Calculated properties

- reaction SiH<sub>2</sub>Cl<sub>2</sub>* → SiHCl<sub>2</sub>* + H* on Si-terminated PtSi(011) (axes b < a < c) precovered with 17.7 Pt per nm², simulation cell of 1.58 nm² in the surface plane: harmonic transition-state theory on r²SCAN+rVV10//rev-vdW-DF2 (remark: the same calculation in rev-vdW-DF2 missed its lab check on clean surfaces' barriers; an adsorbed state may be short-lived) lg(k<sub>rev</sub>/s⁻¹) at 300 °C, site-normalised, unit coverages 0.8
- HCOOH* → COOH* + H* on Rh(211) precovered with 9.4 CO/nm², simulation cell of 1.07 nm² in the surface plane: harmonic transition-state theory on optB88-vdW//rev-vdW-DF2 (remark: the same calculation in rev-vdW-DF2 missed its lab check on clean surfaces' barriers; the layer rearranges into a higher form than its reference, and a lower one may exist; the barrier may be too high, as the path starts above the reactants' lowest state) lg(k<sub>rev</sub>/s⁻¹) at 300 °C, site-normalised, unit coverages 6.9
- the reaction SiBr2I2* → SiBrI2* + Br* on Si-terminated HfSi(210) (axes b < c < a): harmonic transition-state theory on optB88-vdW//rev-vdW-DF2 (remark: the same calculation in rev-vdW-DF2 missed its lab check on barriers; it probably has a faster way to split) lg(k<sub>rev</sub>/s⁻¹) at 300 °C, site-normalised, unit coverages 6.8, reactive sticking coefficient at 300 °C (log10) 0.0
- bond scission in SiH<sub>3</sub>N(CH<sub>3</sub>)<sub>2</sub>* yielding SiH<sub>2</sub>N(CH<sub>3</sub>)<sub>2</sub>* + H* on TiSi<sub>2</sub>(111) (Strukturbericht C54, Si-terminated, 8.8 preadsorbed Si* per nm²), simulation cell of 1.36 nm² in the surface plane: harmonic transition-state theory on RPBE//rev-vdW-DF2 lg(k<sub>rev</sub>/s⁻¹) at 300 °C, site-normalised, unit coverages -0.3, reactive sticking coefficient at 300 °C (log10) -13.8
- the reaction Mo((CH3)3CN)2(N(CH3)2)2* → Mo((CH3)3CN)2(CH3NCH2)(N(CH3)2)* + H* on Mo(110) precovered with 14.3 Si per nm², 1.75 nm² cell: harmonic transition-state theory on r²SCAN+rVV10//rev-vdW-DF2 (remark: the same calculation in rev-vdW-DF2 missed its lab check on clean surfaces' barriers; the surface itself rearranges; an adsorbed state may be short-lived) lg(k<sub>rev</sub>/s⁻¹) at 300 °C, site-normalised, unit coverages -4.4
- Ni(PF<sub>3</sub>)<sub>3</sub>* → Ni(PF<sub>3</sub>)<sub>2</sub>* + PF<sub>3</sub>* on Al-terminated Ni<sub>2</sub>Al<sub>3</sub>(10-11): harmonic transition-state theory on rev-vdW-DF2 (remark: this method missed its lab check on barriers; an adsorbate has partly split; no saddle was found on the path) lg(k<sub>rev</sub>/s⁻¹) at 300 °C, site-normalised, unit coverages -4.8
- reaction HCl* → Cl* + H* on Si-terminated MnP-type RhSi(011) (axes b < a < c) precovered with 15.2 F per nm², simulation cell of 1.58 nm² in the surface plane: harmonic transition-state theory on RPBE//rev-vdW-DF2 (remark: the surface itself rearranges; the layer rearranges into a lower form than its reference; an adsorbed state may be short-lived; the layer has a lower arrangement that the search missed; may include a further rebuilding of the surface; the layer is metastable; only an estimate, as no saddle converged; may be too fast, as any rise to the separated fragments isn't counted; a reactant or product has no intact minimum) lg(k<sub>rev</sub>/s⁻¹) at 300 °C, site-normalised, unit coverages 5.6
- reaction SiH<sub>3</sub>Cl* → SiH<sub>3</sub>* + Cl* on Si-terminated TaSi<sub>2</sub>(10-12) precovered with 9.2 Cl per nm², simulation cell of 1.53 nm² in the surface plane: harmonic transition-state theory on RPBE//rev-vdW-DF2 (remark: the surface itself rearranges; the layer rearranges into a higher form than its reference, and a lower one may exist; an adsorbed state may be short-lived; the layer has a lower arrangement that the search missed; the barrier may be too high, as the path starts above the reactants' lowest state; counts from the reactant's rearranged layer; the top may be too high, as its layer is in a higher form than the reactant's; may include a further rebuilding of the surface; the layer is metastable) lg(k<sub>rev</sub>/s⁻¹) at 300 °C, site-normalised, unit coverages 2.4